Computed values

Crystal & Symmetry & Theory & Result & measured \\
\hline
hexagonal ScMnSi & P-62m & GGA-PBE & net spin moment 0.69 Bohr magnetons per atom & - \\
orthorhombic BaLuAuSe3 & Cmcm & rev-vdW-DF2 & enthalpy of formation -1.49 eV/atom & - \\
BaCu2SnS4 & Ama2 & r²SCAN & atomic volume 23.4 Å³/atom & - \\
orthorhombic BaBiO2Br & Cmmm & r²SCAN+rVV10 & density ρ 6.59 g/cm^3; energy relative to competing phases 32 meV atom⁻¹; cohesive energy Ec 4.55 eV/atom & - \\
trigonal RbNaPtC2 & P-3m1 & r²SCAN+rVV10 & net spin moment 0.00 Bohr magnetons per atom & - \\
TlAgPbTe2 & R-3m & HSE06 & calculated minimum direct energy gap 1.12 eV & - \\
tetragonal ZnBeF4 & I41/a & r²SCAN+rVV10 & calculated minimum direct energy gap 6.57 eV & - \\
LiCN & P63mc & r²SCAN & calculated minimum direct energy gap 5.39 eV & - \\
tetragonal LiInGeSe4 & I-4 & r²SCAN+rVV10 & density ρ 4.53 g/cm^3; energy relative to competing phases 9 meV atom⁻¹; cohesive energy Ec 3.44 eV/atom & - \\
triclinic AgNi(HF2)F4 & P-1 & r²SCAN+U & enthalpy of formation -1.67 eV/atom & - \\
tetragonal LaMnSi & P4/nmm & GGA-PBE & atomic volume 21.0 Å³/atom & - \\
trigonal Cs2TlBiF6 & P-3m1 & HSE06 & calculated bandgap 4.99 eV & - \\
triclinic MnVO3(SO4) & P1 & r²SCAN+U+rVV10 & enthalpy of formation -1.88 eV/atom & - \\
monoclinic CNSeI & P21 & r²SCAN+D4 & density ρ 3.56 g/cm^3; energy relative to competing phases 494 meV atom⁻¹ & - \\
cubic H2SiO2 & P4332 & r²SCAN & atomic volume 10.2 Å³/atom & - \\
rhombohedral Al2S3 & R-3c & HSE06 & calculated bandgap 3.37 eV & Al2S3 (α, P61): band gap 4.1 eV (300 K) \\
monoclinic Cd2Al2Te5 & C2 & HSE06 & calculated bandgap 2.28 eV & - \\
K2Pt3Se4 & Fmmm & HSE06 & calculated minimum direct energy gap 1.87 eV & - \\
monoclinic ZrBr & P21/m & GGA-PBE & density ρ 5.56 g/cm^3; energy relative to competing phases 193 meV atom⁻¹; cohesive energy Ec 4.61 eV/atom; D(EF) 0.48 per eV per atom & - \\
cubic MnPdSn & F-43m & r²SCAN & density ρ 7.80 g/cm^3; cohesive energy Ec 3.89 eV/atom; D(EF) 0.571 per eV per atom & - \\
CoMnO2 & R-3m & r²SCAN+U & maximum magnetic moment on an individual atom 4.22 μB; saturation magnetisation μ_0M_s 0.00 T; energy change from FM to the most stable non-FM ordering -64.6 meV per magnetic atom & - \\
cubic Ca3SiO & Pm-3m & r²SCAN+rVV10 & enthalpy of formation -1.67 eV/atom & - \\
tetragonal Mn2FeCl6 & P42/mnm & r²SCAN+U+rVV10 & maximal altermagnetic spin-splitting energy 0.64 eV; avg. altermagnetic splitting ΔE_avg 0.109 eV; energy of the lowest non-altermagnetic order relative to the lowest altermagnetic order 10.8 meV per magnetic atom & - \\
orthorhombic KSnI3 & Pnma & DD-r²SCANH with spin-orbit coupling & difference between the lowest direct and fundamental band gaps (E_dir − Eg) in DD-r2SCANH 0.00 eV & - \\
normal spinel Mg2TiO4 & - & PBE0 & enthalpy of formation -3.03 eV/atom & formation enthalpy -2165 kJ/mol (298 K) \\
orthorhombic Cs2MgI3Br & Immm & r²SCAN & enthalpy of formation -1.65 eV/atom & - \\
tetragonal MnSnO4 & I41md & r²SCAN & enthalpy of formation -1.87 eV/atom & - \\
orthorhombic RbBa2I5 & Cmcm & GGA-PBE & atomic volume 63.9 Å³/atom & - \\
orthorhombic Ca2Pt & Pnnm & GGA-PBE & net spin moment 0.00 Bohr magnetons per atom & - \\
inverse perovskite Sc3AlC & - & GGA-PBE & density ρ 3.15 g/cm^3; energy relative to competing phases -140 meV atom⁻¹; cohesive energy Ec 5.33 eV/atom; D(EF) 0.12 per eV per atom & - \\
rhombohedral MnTiF6 & R-3 & r²SCAN & atomic volume 13.8 Å³/atom & - \\
tetragonal SrPtAl2Si & I4mm & GGA-PBE & density ρ 6.08 g/cm^3; energy relative to competing phases -48 meV atom⁻¹; cohesive energy Ec 4.48 eV/atom; D(EF) 0.39 per eV per atom & - \\